Calculated properties

At the DFT-LDA level, cation-codoped polar orthorhombic Hf0.5Zr0.5O2 containing Al (9.38% of cation sites) and V (9.38% of cation sites) (stress-free, one quasi-random Hf13Zr13Al3V3O64 cell) (remark: not checked against measurements) shows an arithmetic mean of the Voigt and Reuss bulk moduli of 192 GPa and a shear modulus G (VRH) of 77 GPa.